Calculated properties

formula	space group	system	method	remark	change in unrelaxed cleavage energy per Sb atom with respect to the pristine crystal [eV]	maximum traction under rigid separation [GPa]	relative change in cohesive strength (peak traction) vs. the pure crystal [%]
Fe	Im-3m, No. 229	cleavage along a (100) plane doped with Sb at Fe sites, antimony sheet concentration 3.22/nm², equivalent to 1 in every 4 primitive planar cells, neutral supercell, split at an interlayer distance of 1.39 Å	PBEsol	not checked against measurements	-2.25	33.2	-19.1